First-principles data

* cesium sodium iron chloride double perovskite: GGA-PBEsol lowest zone-center optical phonon frequency (negative if imaginary) 47.44 1/cm
* NbPt₂ (Immm), +2% uniaxial deformation along [010]: HISS lowest zone-center optical phonon frequency (negative if imaginary) 106.1 1/cm
* KLuPo2 (P63/mmc): vdW-DF-C09 lowest zone-center optical phonon frequency (negative if imaginary) 20.44 1/cm
* AlB4N5 (R3m), at 15 GPa: r²SCAN lowest zone-center optical phonon frequency (negative if imaginary) 179.9 1/cm, lattice thermal conductivity at 300 K, averaged over x, y and z 253.8 W/m-K, phonon thermal conductivity perpendicular to the c-axis at 300 K 332.0 W/m-K, isotopically pure lattice thermal conductivity κ_pure at 300 K, averaged over x, y and z 317.5 W/m-K
* BiAlPAs (P4̄m2), constrained to the TlAlPAs lattice: HSE lowest zone-center optical phonon frequency (negative if imaginary) -106.5 1/cm
* KMgRhCl6 (P312): BEEF-vdW lowest zone-center optical phonon frequency (negative if imaginary) 70.84 1/cm
* BaZrN₂O₈ (P3̄m1): PBEsol0 lowest zone-center optical phonon frequency (negative if imaginary) -141.4 1/cm
* Ga₆P₂As₃Sb (P4̄m2), +3% biaxial (001) strain at constant perpendicular cell length: GGA-PBEsol lowest zone-center optical phonon frequency (negative if imaginary) 47.46 1/cm
* PbGaAlSe₄ (P4/nbm): MACE-MPA-0 (machine-learned potential) lowest zone-center optical phonon frequency (negative if imaginary) 16.65 1/cm
* ordered Cd₀.₄Hg₀.₆Se (R3m): r²SCAN lowest zone-center optical phonon frequency (negative if imaginary) 17.18 1/cm, lattice thermal conductivity at 300 K, averaged over x, y and z 0.889 W/m-K, phonon thermal conductivity perpendicular to the c-axis at 300 K 1.029 W/m-K, isotopically pure lattice thermal conductivity κ_pure at 300 K, averaged over x, y and z 0.892 W/m-K
* Pb₃GeS₃Se (Pmmm): GGA-PBEsol lowest zone-center optical phonon frequency (negative if imaginary) -127.8 1/cm
* YRh (P6₃/mmc): MACE-MPA-0 (machine-learned potential) lowest zone-center optical phonon frequency (negative if imaginary) 105.7 1/cm
* ordered In₀.₂₅Ga₀.₂₅Al₀.₅P (P4̄2m), +2.4% uniaxial deformation along [001]: GGA-PBEsol lowest zone-center optical phonon frequency (negative if imaginary) 77.31 1/cm
* ZrCoNiSi2 (I-4m2), -2% uniaxial strain along [001]: r²SCAN lowest zone-center optical phonon frequency (negative if imaginary) 162.5 1/cm
* open-framework silicon (Si24), +3.38% shear deformation between [010] and [001]: spline MEAM (force field) lowest zone-center optical phonon frequency (negative if imaginary) 67.25 1/cm
* MoNbV₄ (F4̄3m): PET-OMat-S (machine-learned potential) lowest zone-center optical phonon frequency (negative if imaginary) 192.4 1/cm